First-principles data

mBEEF predicts that the (010) surface of Ta₂NbP (Cmcm) (9.6 Å thin film) has an electron work function of 4.31 eV.

HSE predicts that the (110) surface of Co₂NiCu₂ (I4mm) (6.9 Å thin film) has an electron work function of 4.33 eV.